DFT results

Formula, Space group, System, Theory, Remark, Result, experiment
Ga4NP2As, R3m, -, LDA, -, DOS within ~0.2 eV of E_F 0.066 states/eV per atom, -
Au2Ge2Se5, P-3m1, -, PW91, doubtful, DOS within ~0.2 eV of E_F 0.470 states/eV per atom, -
gallium(III) phosphide, "P63/mmc, no. 194", at 1.5 GPa, LDA, -, DOS within ~0.2 eV of E_F 0.168 states/eV per atom; average electron speed at the Fermi level 2.916 10⁵ m/s, -
hexagonal close-packed titanium, -, under biaxial strain of -1.6% in the (0001) plane, GGA-PBEsol, -, DOS within ~0.2 eV of E_F 1.096 states/eV per atom; average electron speed at the Fermi level 2.677 10⁵ m/s, -
AgSn3, Cmmm, on the lattice of AgIn3, GGA-PBEsol, -, DOS within ~0.2 eV of E_F 0.418 states/eV per atom; average electron speed at the Fermi level 9.048 10⁵ m/s, -
copper, -, -, LDA (VWN), -, DOS within ~0.2 eV of E_F 0.296 states/eV per atom; average electron speed at the Fermi level 10.99 10⁵ m/s, -
ZnSn2CaS4, "P4mm, no. 99", at 2 GPa, r2SCAN+rVV10, -, DOS within ~0.2 eV of E_F 0.148 states/eV per atom, -
C15 ZrV2, Fd-3m, "+2.4% biaxial strain in the (001) plane, other dimensions held", AM05, -, DOS within ~0.2 eV of E_F 2.217 states/eV per atom; strain energy per atom 17.99 meV per atom; mean in-plane stress (negative in compression) 6.642 GPa, -
Nb2Zr2HfN5, "I4mm, no. 107", at 10 GPa, MS2, -, DOS within ~0.2 eV of E_F 0.330 states/eV per atom, -
InPt5P, "P4/mmm, no. 123", under biaxial strain of +1% in the (110) plane, PW91, -, DOS within ~0.2 eV of E_F 0.207 states/eV per atom, -
Hf3ZrSi4, "Pm, no. 6", "(001)-plane biaxial strain: +2.4%, cell clamped out of plane", GGA-PBE, -, DOS within ~0.2 eV of E_F 0.242 states/eV per atom; strain energy per atom 20.61 meV per atom; mean in-plane stress (negative in compression) 7.567 GPa, -
Nb2S3Te, P3m1, -, PBE+D3(BJ), -, DOS within ~0.2 eV of E_F 0.961 states/eV per atom; elastic tensor component C11 139.1 GPa; elastic tensor component C12 50.69 GPa; elastic tensor component C13 15.74 GPa; elastic tensor component C33 69.62 GPa; elastic tensor component C44 -3.34 GPa, -
InCaAs, "P63/mmc, no. 194", -, GGA-PBE, doubtful, DOS within ~0.2 eV of E_F 0.491 states/eV per atom, -
CdSnO2, P4/nmm, -, r²SCAN, -, DOS within ~0.2 eV of E_F 0.168 states/eV per atom, -
Al2NP, "R-3m, no. 166", -, r²SCAN, -, DOS within ~0.2 eV of E_F 0.178 states/eV per atom; average electron speed at the Fermi level 8.433 10⁵ m/s, -
Sn4Cu2AuCo, "P3m1, no. 156", -2% axial strain in the [11-20] direction, GGA-PBEsol, -, DOS within ~0.2 eV of E_F 0.398 states/eV per atom; strain energy per atom 2.186 meV per atom; applied uniaxial stress (σ > 0 for tension) -1.609 GPa, -
beta1-PdZn, -, -, r²SCAN, -, DOS within ~0.2 eV of E_F 0.211 states/eV per atom; average electron speed at the Fermi level 10.97 10⁵ m/s, -
PtRh, "R-3m, no. 166", -, GGA-PBE, -, DOS within ~0.2 eV of E_F 1.773 states/eV per atom; average electron speed at the Fermi level 4.083 10⁵ m/s, -
VSe, Fm-3m, started as rocksalt, LDA, not the ground state, DOS within ~0.2 eV of E_F 1.607 states/eV per atom; average electron speed at the Fermi level 1.997 10⁵ m/s; near-E_F spin polarization 83.11 %; maximum spin magnetic moment on a single atom 2.631 μ_B, -
LaPt2GeSn, "Pmm2, no. 25", -, MS2, -, DOS within ~0.2 eV of E_F 0.532 states/eV per atom, -
Fe2SeS, "Pmc21, no. 26", -, LDA, doubtful, DOS within ~0.2 eV of E_F 0.537 states/eV per atom, -
InGaAs2, "C2/m, no. 12", -, GGA-PBE, -, DOS within ~0.2 eV of E_F 0.609 states/eV per atom; average electron speed at the Fermi level 6.972 10⁵ m/s, -
Sr2TiRuO6, P4/mmm, -, GGA-PBE, -, DOS within ~0.2 eV of E_F 0.349 states/eV per atom; maximum spin magnetic moment on a single atom 0.054 μ_B, -
MoTiCN, "R3m, no. 160", -, GGA-PBEsol, -, DOS within ~0.2 eV of E_F 0.393 states/eV per atom; average electron speed at the Fermi level 5.248 10⁵ m/s, -
C16 Zr2Ni, I4/mcm, +0.8% biaxial strain in the (001) plane, TPSS, -, DOS within ~0.2 eV of E_F 1.104 states/eV per atom, -
NiAs-type molybdenum mononitride, -, -, GGA-PBE, -, DOS within ~0.2 eV of E_F 0.485 states/eV per atom; average electron speed at the Fermi level 6.714 10⁵ m/s, -
Mn2STe, "P3m1, no. 156", -, optB88-vdW, doubtful, DOS within ~0.2 eV of E_F 0.122 states/eV per atom, -
ZrBaCs2S4, "P-3m1, no. 164", -, LDA, -, DOS within ~0.2 eV of E_F 0.893 states/eV per atom, -
hcp Ni, P63/mmc, -, r²SCAN, -, DOS within ~0.2 eV of E_F 1.508 states/eV per atom; average electron speed at the Fermi level 2.586 10⁵ m/s; near-E_F spin polarization -80.61 %; modulus of rigidity (Hill average) 87.84 GPa; aggregate Young's modulus Y (VRH) 231.3 GPa; maximum spin magnetic moment on a single atom 0.696 μ_B, "Ni (Fm-3m): shear modulus = 77 GPa; Ni (fcc, Fm-3m): Young's modulus = 200 GPa, ordered moment = 0.6 μB (for Ni, 0 K, neutron diffraction)"
WTa2CN2, "Pm, no. 6", -, r²SCAN, -, DOS within ~0.2 eV of E_F 0.130 states/eV per atom, -
Cr2CN, P-6m2, -, GGA-PBE, -, DOS within ~0.2 eV of E_F 0.453 states/eV per atom, -
Mo3TiN4, "P-3m1, no. 164", "(0001)-plane biaxial strain: +2%, cell clamped out of plane", LDA, -, DOS within ~0.2 eV of E_F 0.433 states/eV per atom; strain energy per atom 18.27 meV per atom; mean in-plane stress (negative in compression) 15.46 GPa, -